Calculated properties

Formula	Space group	Functional	Remark	Polycrystalline shear wave velocity [km s⁻¹]	Elastic-constant Debye temperature T_D [K]
CuIrGeS₄	Imma	DFT-PBEsol	-	3.022	389.2
Hg3PbS3Te	Pmn21	DFT-PBEsol	-	1.035	115.8
BaSrC₂O₆	Pm	vdW-DF3-opt2	-	2.372	325.1
Ba4Si2Se3S5	P1	DFT-PBEsol	-	1.870	206.6
Ti₂NbIr₉	P-3m1	PET-OMAD-S (machine-learned potential)	-	3.154	429.6
Ru2PtAg	Pmmm	DFT-PBEsol	-	2.736	373.0
BaSr₃I₄Br₄	Pm	PET-OMat-S (machine-learned potential)	-	1.488	150.8
Zr₂TiVN₄	I4/mmm	DFT-PBEsol	not the ground state	4.955	745.7
BaCa3Zn4Ge4	C2/m	PET-OMat-S (machine-learned potential)	-	2.440	279.8
SrSiNb2O8	C2/m	HSE12s	-	2.964	403.4
TaNb₂W₃	Amm2	DFT-PBEsol	-	2.437	320.2
Zn₃HgS₃Se	Pm	DFT-PBEsol	-	2.181	262.4
Pt₄AlGe₃	Pm	DFT-PBEsol	-	2.242	297.3
Cd2MgBeS2Se2	Pm	PET-OMat-S (machine-learned potential)	-	2.151	249.7
InAl₃P₂Sb₂	R3m	optB88-vdW	-	2.880	317.6
CaY₄Se₇	Cm	DFT-PBEsol	-	2.427	274.7
CdHg₂TeSSe	P2₁	PET-OMAD-S (machine-learned potential)	-	1.388	151.4
CuTi₂Sb₂P	Cm	PET-OMAD-S (machine-learned potential)	doubtful: it relaxed to a cell whose proportions differ from the given one's by over 8%	2.485	317.0
Hf₂ZrN	Cmmm	DFT-HSE06	-	2.742	348.3
Sr₂MgBi₂	Cmc2₁	DFT-PBEsol	-	1.696	172.1
Na₅BiF₈	C2/m	DFT-PBEsol	doubtful: it relaxed to a cell whose proportions differ from the given one's by over 8%	1.832	243.7
CaLaAgSeTe2	Cmcm	DFT-PBEsol	-	1.833	200.7
Nb₃CON	Imm2	MACE-MPA-0 (machine-learned potential)	doubtful: it relaxed to a cell whose proportions differ from the given one's by over 8%	3.163	466.5
Nb₂VS₃	R32	PET-OMAD-S (machine-learned potential)	-	3.688	502.5